DFT results

When rubidium dititanate (C2/m, no. 12) is calculated with HSE06, the calculated direct band gap is 5.15 eV and the calculated band gap with SOC is 5.15 eV.
When Gd2MgHfO6 (gadolinium magnesium hafnium oxide) (P2_1/c, no. 14) is calculated with HSE06, on the structure from r²SCAN, of the electrons alone, at long wavelengths, the n_max − n_min is 0.052.